First-principles data

1. H/4H-SiC(0001) at a coverage of one H on every surface Si site, etch step (*C)SiH3 + H(g) → *C• + SiH4(g) (H• breaking the last Si-C back bond, from the Si side; once the site has reacted with 2 H2), 0.98 nm² cell: HSE06-D3(BJ)//r2SCAN+rVV10 (remark: this method missed its lab check on barriers; a lower path may exist; may include the relief of strain in an etched pit; on the hexagonally stacked one of this polytype's two terraces; semilocal DFT tends to lower or remove radicals' barriers) energy barrier for the back reaction from the adsorbed product complex 2.21 eV
2. pristine Co(0001) surface, reaction SiCl4 → SiCl3* + Cl* (dissociative adsorption), 0.84 nm² cell: rev-vdW-DF2//r2SCAN+rVV10 (remark: r2SCAN+rVV10 missed its lab check on barriers; other bonds change too) energy barrier of the reverse step 2.06 eV
3. Si3≡Si• dangling bond near the SiO$_{2}$/Si(001) interface, model 3, 0.8 Å into the Si from interface 2, total charge 0, reaction: Si• + HCl → Si-Cl + H: HSE06 (remark: one path at one site in one model; the released atom ends up bonded, not free; may include a change elsewhere in the stack; not checked against measurements) E$_{TS}$ − E$_{FS}$ 1.10 eV
4. regular Si-Ge bond near the interface of SiO2 on Ge(001), 0.2 Å into the amorphous SiO2 from interface 2, total charge 0, reaction: Si-Ge + HF → Si-F + H-Ge: HSE06 (remark: one path at one site in one model; an end point may not be fully relaxed; more than one step, with one saddle converged; not checked against measurements) E$_{TS}$ − E$_{FS}$ 1.80 eV
5. Si(100)-(2×1) surface with every surface dimer terminated by one H per atom, etch step I(g) → I (on its neighbour Si), with the surface's Si-Si (the named bond) parted, and Si-H formed (the first reaction of I• near the Si-Si dimer bond of (*Si)2(*SiH)SiI), 1.18 nm² cell: RPBE//r2SCAN+rVV10 (remark: r2SCAN+rVV10 missed its lab check on barriers; a barrierless path may exist; another bond may react more easily; semilocal DFT tends to lower or remove radicals' barriers; the etchant has already bound at the start; the saddle covers only part of the step; the saddle may be that of another motion) E$_{b}$,rev 0.40 eV
6. clean InP(110) surface, etch step *InF + F2(g) → *InF-F + F (on 1 P), where F is shared with In (F2 splitting its F-F bond; once the site has reacted with 1 F2), 1.47 nm² cell: RPBE//r2SCAN+rVV10 (remark: not checked against measurements; a barrierless path may exist; a higher saddle may lie on the way; a lower path may exist; the saddle covers only a later part of the step; the saddle covers only part of the step) E$_{b}$,rev 0.01 eV
7. a Si dangling bond (backed by three C) near the interface of nitrided SiO2 on the polar faces of 4H-SiC, 0.7 Å into the 4H-SiC from interface 1, the Si face, (0001), of 4H-SiC against nitrided SiO2, total charge 0, reaction: Si• + H2S → Si-SH + H: r2SCAN+rVV10 (remark: one path at one site in one model; the bonds that change differ from those named; the end was held apart, and is no minimum; a doubtful saddle; no saddle lies above both ends; not checked against measurements) E$_{TS}$ − E$_{FS}$ 0.00 eV
8. β-Si$_{3}$N$_{4}$(0001) with NH$_{2}$ and NH coverages of 6.0 and 6.0 nm⁻², etch step (*N)2ZrF2 + HF(g) → (*N)ZrF3 + *NH (HF breaking the Zr-N back bond; once the site has reacted with 1 HF; Zr in place of the reacting Si atom; the site also has a dative bond to *NH; the site also has a dative bond to *NH2), 1.50 nm² cell: HSE06-D3(BJ)//r2SCAN+rVV10 (remark: r2SCAN+rVV10 missed its lab check on barriers; a higher saddle may lie on the way; the saddle covers only a later part of the step; the saddle covers only part of the step; the saddle may be that of another motion) E$_{a}$ (reverse) 0.80 eV
9. an N dangling bond (backed by two Ga and one Al) near the interface of Al2O3 on Al0.25Ga0.75N(0001), 1.1 Å into the Al0.25Ga0.75N from interface 2, the N face, (000-1), of Al0.25Ga0.75N against Al2O3, total charge 0, reaction: N-H → bare N + H on a nearby anion: RPBE (remark: one path at one site in one model; the end is hardly a minimum; no saddle lies above both ends; not checked against measurements) E$_{TS}$ − E$_{FS}$ 0.00 eV
10. α-cristobalite SiO2(101) with 4.9 single silanols per nm², reaction O-SiH(NMe2)(OH)* + H2O → O-SiH(OH)2* + HNMe2 (co-reactant's ligand exchange; following O-H* + SiH(NMe2)3 → O-SiH(NMe2)2* + HNMe2 and then O-SiH(NMe2)2* + H2O → O-SiH(NMe2)(OH)* + HNMe2; the grafted Si is bonded to one O of the surface), 1.63 nm² cell: RPBE//r2SCAN+rVV10 (remark: r2SCAN+rVV10 missed its lab check on barriers; a higher saddle may lie on the way; the by-product is still bonded) back-reaction barrier from the surface-bound products 0.29 eV
11. Ta(110) with a terrace Cl coverage of 0.8 nm⁻², etch step *TaCl + *Cl → TaCl2(g) (the Ta is an adatom, and takes Cl from the terrace), 1.23 nm² cell: rev-vdW-DF2//r2SCAN+rVV10 (remark: not checked against measurements; a higher saddle may lie on the way; the product is barely a minimum) energy barrier of the back reaction from the adsorbed products 0.02 eV
12. clean MgO(100) surface, ligand transfer O* + PF5 → O-PF4* + F*, which hands F to a top Mg atom (originally bonded to 5 O), 1.41 nm² cell: HSE06-D3(BJ)//r2SCAN+rVV10 (remark: not checked against measurements; a higher saddle may lie on the way; a lower path may exist; includes a rearrangement of the surface; the saddle covers only part of the step; the saddle may be that of another motion) E$_{b}$,rev 0.24 eV
13. clean amorphous Al$_{2}$O$_{3}$ surface, ligand transfer O* + COCl2 → O-COCl* + Cl*, which hands Cl to a top Al atom (originally bonded to 3 O), 1.11 nm² cell: rev-vdW-DF2//r2SCAN+rVV10 (remark: not checked against measurements; a higher saddle may lie on the way; one patch of a glass that a learned potential made; the ligand ends on another atom; the saddle covers only a later part of the step; the saddle covers only part of the step) E$_{b}$,rev 1.25 eV
14. near-interface oxygen vacancy in a-Hf$_{0.5}$Zr$_{0.5}$O$_{2}$/a-SiO$_{2}$, 5.4 Å into the amorphous SiO2 from interface 1, total charge 0, reaction: Si-Si + H2 → Si-H + H-Si: HISS (remark: one path at one site in one model; the products have a lower arrangement; not checked against measurements) E$_{TS}$ − E$_{FS}$ 1.88 eV, reaction energy (negative = exothermic) 1.63 eV
15. pristine GaAs(110), etch step COF2(g) → COF (on 1 As) + F (on 1 Ga) (COF2 breaking its C-F bond), 1.35 nm² cell: r2SCAN+rVV10 (remark: not checked against measurements; the path starts from an adduct; the saddle covers only a later part of the step; the saddle covers only part of the step) E$_{a}$ (reverse) 0.62 eV
16. As_2O≡Ga• defect near the interface of Al$_{2}$O$_{3}$ on cation-ended In$_{0.5}$Ga$_{0.5}$As(001), 0.5 Å into the In0.5Ga0.5As from interface 1, the upper cation-terminated (001) face of In0.5Ga0.5As against Al2O3, total charge 0, reaction: among the atoms of Ga• + HCl, a step that breaks As-In, In-O, O-Al and Cl-H and forms In-O, In-Cl, Ga-H and Al-O: HISS (remark: one path at one site in one model; a more direct path may be much lower; not checked against measurements) E$_{TS}$ − E$_{FS}$ 1.06 eV
17. O vacancy near the interface of orthorhombic Hf$_{0.5}$Zr$_{0.5}$O$_{2}$(100) on amorphous Al$_{2}$O$_{3}$, 1.3 Å into the amorphous Al2O3 from interface 1, total charge 0, reaction: the O vacancy + H2 → 2 H on its cations: r2SCAN+rVV10 (remark: one path at one site in one model; the H2 is bound to the site; not checked against measurements) E$_{TS}$ − E$_{FS}$ 2.15 eV
18. interfacial Si dangling bond with two Si and one Ge neighbours at SiO$_{2}$ on Si$_{0.75}$Ge$_{0.25}$(110) coherently strained to Si, 0.8 Å into the Si0.75Ge0.25 from interface 2, total charge 0, reaction: Si• + H2O → Si-OH + H: HISS (remark: one path at one site in one model; the bonds that change differ from those named; the released atom ends up bonded, not free; an end point may not be fully relaxed; not checked against measurements) E$_{TS}$ − E$_{FS}$ 0.53 eV
19. bare rutile TiO2(110), reaction H2 → H* + H* (dissociative adsorption), 1.15 nm² cell: rev-vdW-DF2//r2SCAN+rVV10 (remark: r2SCAN+rVV10 missed its lab check on barriers; a product with both H on O may be much lower; sensitive to the slab's thickness) energy barrier of the reverse step 0.24 eV
20. clean amorphous HfO$_{2}$ surface, etch step *HfBr3 + HBr(g) → *HfBr3-Br + H (on 1 O), where Br is shared with Hf and Hf (HBr splitting its H-Br bond; once the site has reacted with 3 HBr), 1.19 nm² cell: r2SCAN+rVV10 (remark: not checked against measurements; a higher saddle may lie on the way; a lower path may exist; a surface atom is also pulled from its site; one patch of a glass that a learned potential made; other bonds change too; the product isn't quite the equation's; the saddle covers only a later part of the step; the saddle covers only part of the step; the saddle may be that of another motion) E$_{b}$,rev 0.80 eV
21. otherwise H-covered Ge(110), reaction SiH2CH3* + H* → SiH2* + CH4(g) (elimination from an adsorbed fragment; the group's CH3 leaves with the other site's H) at two bonded surface atoms (Ge-SiH2CH3 and Ge-H), 1.36 nm² cell: RPBE//r2SCAN+rVV10 (remark: not checked against measurements; other bonds change too) reverse barrier height with respect to the products in their adsorbed state 1.59 eV
22. interface-adjacent O vacancy in the Al$_{2}$O$_{3}$/4H-SiC(0001) heterostructure, 3.4 Å into the amorphous Al2O3 from interface 1, the Si face, (0001), of 4H-SiC against Al2O3, total charge +1, reaction: H in the O vacancy → the vacancy + H on a nearby anion: HISS (remark: one path at one site in one model; may include a change elsewhere in the stack; more than one step, with one saddle converged; the products have a lower arrangement; not checked against measurements) E$_{TS}$ − E$_{FS}$ 1.48 eV
23. otherwise clean GaN(10$\bar{1}$0) surface, reaction Zn(C2H5)2(g) + NH2* → NH(ZnC2H5)* + C2H6(g) (exchange with a surface group; the two bonds swap partners) at a surface Ga atom, a neighbouring N bears H, 1.32 nm² cell: rev-vdW-DF2//r2SCAN+rVV10 (remark: not checked against measurements; a barrierless path may exist; a higher saddle may lie on the way; the saddle covers only a later part of the step; the saddle covers only part of the step) reverse barrier height with respect to the products in their adsorbed state 0.44 eV
24. clean (110) face of GaP, reaction Zn (adatom) + Ga (top layer) → Zn (top layer) + Ga (adatom) (an adatom's exchange into the top layer), 1.25 nm² cell: RPBE//r2SCAN+rVV10 (remark: not checked against measurements) energy barrier of the reverse step 1.35 eV
25. germanium dangling bond with two Ge neighbors and one O neighbor, near the interface between Ge(001) and HfO$_{2}$, 0.4 Å into the Ge from interface 2, the lower (001) face of Ge against HfO2, total charge 0, reaction: Ge-H + H2O → Ge-OH + H2: HISS (remark: one path at one site in one model; an end point may not be fully relaxed; may include a change elsewhere in the stack; the climb out of an intermediate well exceeds this barrier; more than one step, with one saddle converged; not checked against measurements) E$_{TS}$ − E$_{FS}$ 0.47 eV
26. monolayer MoS2, with one top S in 16 missing, reaction TiCl4 → TiCl3* + Cl* (dissociative adsorption), 1.40 nm² cell: HSE06-D3(BJ)//r2SCAN+rVV10 (remark: r2SCAN+rVV10 missed its lab check on barriers; a spin crossing wasn't calculated; its electronic state is in doubt; the saddle may be that of another motion) energy barrier of the reverse step 0.47 eV
27. OH-terminated amorphous Ta$_{2}$O$_{5}$ (4.7 OH nm⁻²), etch step *Ta + *OH + HCl(g) + H2O(g) → *Ta-Cl + H2O(g) + H2O(g) (HCl turning OH into H2O, with H2O as the proton's relay), at a site with one Ta that starts bonded to O at 1.90, O at 1.90, O at 1.90, O at 2.04, O at 2.09 and O at 2.10 Å, 1.27 nm² cell: r2SCAN+rVV10 (remark: not checked against measurements; a higher saddle may lie on the way; one patch of a glass that a learned potential made; the saddle covers only a later part of the step; the saddle covers only part of the step; the surface is metastable, as it has a lower form) energy barrier for the back reaction from the adsorbed product complex 0.10 eV